H-covered Si(001)-2×1, band of the Si-B stretch of BH2 bonded to two Si (mixed with the motion of the slab's own bonds; the lower in wavenumber of 2 such; one mode per cell) at the reacting site after the step BH3(g) + H* → BH2* + H2(g) (at a surface Si atom), 2.4 nm² cell / PBEsol (remark: not checked against measurements; the product may have lower forms) / infrared intensity (per cell, field normal to the surface) 1.3 km/mol
SiO2(101) (α-cristobalite, 4.9 single silanols/nm²), band of the bend of CH bonded to two C and Ru (mixed with the C-C stretch of CH bonded to two C and Ru; the 4th highest in wavenumber of 5 such; 2 modes per cell) at the reacting site after the step O-H* + Ru(EtCp)(dmpd) → O-Ru(EtCp)* + Hdmpd (dmpd = 2,4-dimethylpentadienyl), 1.6 nm² cell / r2SCAN+rVV10 (remark: not checked against measurements; the product may have lower forms) / infrared intensity (per cell, field normal to the surface) 42 km/mol
hydroxylated α-Al2O3(0001) surface with 15.3 bridging OH groups per nm², band of the Mo-O stretch of O bonded to Mo (one mode per cell) at the reacting site after the step O-H* + MoOCl4 → O-MoOCl3* + HCl, 1.4 nm² cell / PBEsol (remark: not checked against measurements; the product may have lower forms; rough, from few k-points) / infrared intensity (per cell, summed over both in-plane directions) 120 km/mol
hydroxylated m-HfO2(-111) (2.3 terminal OH and 2.3 μ-OH per nm²), band of the bend of OH bonded to two Hf (the lower in wavenumber of 2 such; 2 modes per cell) at the reacting site before the step OH* + EtSH → SEt* + H2O, 1.3 nm² cell / r2SCAN+rVV10 (remark: not checked against measurements) / infrared intensity (per cell, field normal to the surface) 59 km/mol
β-phase Si3N4 (0001) surface with areal densities of 6.0 NH2/nm² and 6.0 NH/nm², band of the umbrella of CH3 bonded to C (2 modes per cell) at the reacting site after the step N-H* + Hf(MeCp)2Me(OMe) → N-Hf(MeCp)2(OMe)* + CH4, 1.5 nm² cell / r2SCAN+rVV10 (remark: not checked against measurements; the product may have lower forms) / infrared intensity (per cell, field normal to the surface) 0.9 km/mol